Simulation summary

crystal & system & functional & remark & shortest H···Cl hydrogen-bond distance (surface O-H donor) [Å] & largest Δr(Hf–Cl) upon adsorption [Å] & largest Δr(Hf–C) upon adsorption [Å] & largest C-C bond length change upon adsorption [Å] \\
\hline
HfCp2Cl2 adsorbed on amorphous SiO2 with 4.1 OH per nm² & associative (non-dissociative) adsorption at 0.69 nm⁻² & r2SCAN+rVV10 & one small patch, and a learned potential made the glass; the surface is metastable, as it has a lower form & 2.19 & 0.078 & -0.071 & 0.014 \\